Calculated properties

harmonic transition-state theory on rev-vdW-DF2 predicts that the reaction CCCC* → CCC* + C* on Si-terminated TaSi2(10-12) (remark: this method missed its lab check on barriers; the surface itself rearranges) has a log₁₀ of the forward rate constant kf (s⁻¹) at 200 °C of -3.9, a log₁₀ of the forward rate constant kf (s⁻¹) at 300 °C of -0.9 and a log₁₀ of the forward rate constant kf (s⁻¹) at 400 °C of 1.3.
harmonic transition-state theory on r2SCAN+rVV10//rev-vdW-DF2 gives breakdown of CCHC(C)O already adsorbed on ruthenium (10-11) into CHC* and CCO* (remark: the same calculation in rev-vdW-DF2 missed its lab check on barriers) a log₁₀ of the forward rate constant kf (s⁻¹) at 200 °C of 5.6, a log₁₀ of the forward rate constant kf (s⁻¹) at 300 °C of 7.0, a log₁₀ of the forward rate constant kf (s⁻¹) at 400 °C of 8.0 and a common logarithm of the rate constant of the back reaction in s⁻¹ per site, at 300 °C and unit coverages of 1.8.
harmonic transition-state theory on rev-vdW-DF2 predicts that the reaction I2* → 2 I* on Al-terminated γ-TiAl(110) (remark: this method missed its lab check on barriers; the saddle is mainly another motion than the bond's breaking) has a log₁₀ of the forward rate constant kf (s⁻¹) at 200 °C of 10.8, a log₁₀ of the forward rate constant kf (s⁻¹) at 300 °C of 11.1, a log₁₀ of the forward rate constant kf (s⁻¹) at 400 °C of 11.3, a common logarithm of the rate constant of the back reaction in s⁻¹ per site, at 300 °C and unit coverages of -3.5 and a common logarithm of the reaction probability per molecule striking the surface from the gas at 300 °C of 0.0.
harmonic transition-state theory on RPBE//rev-vdW-DF2 predicts that the reaction SiCl* → Cl* + Si* on Si-terminated HfSi(210) (axes b < c < a) has a log₁₀ of the forward rate constant kf (s⁻¹) at 200 °C of 10.9, a log₁₀ of the forward rate constant kf (s⁻¹) at 300 °C of 11.3, a log₁₀ of the forward rate constant kf (s⁻¹) at 400 °C of 11.5 and a common logarithm of the rate constant of the back reaction in s⁻¹ per site, at 300 °C and unit coverages of 5.9.